ThAu2Al2 (space group P4/nmm), neutral Au vacancy (4-fold site), 30-atom cell | PBEsol | DOS within ~0.4 eV of E$_F$: 0.503 states/eV per atom
WHfO$_4$ (space group Cmmm, #65), -1% biaxial strain in the (001) plane, {001} in the parent tetragonal cell | LDA | DOS within ~0.4 eV of E$_F$: 0.645 states/eV per atom
Ni$_2$CoFe$_3$ (space group P4/mmm, #123) | revPBE | DOS within ~0.4 eV of E$_F$: 0.943 states/eV per atom | spin polarisation of the electronic states near the Fermi level: -32.66 % | maximum site-projected spin moment: 2.656 μ_B
ordered Si$_{0.5}$Ge$_{0.25}$Sn$_{0.25}$ (space group R3m, #160), $\mathrm{As_{Sn}}$, 1/7 substitution | PBE (remark: doubtful) | DOS within ~0.4 eV of E$_F$: 0.171 states/eV per atom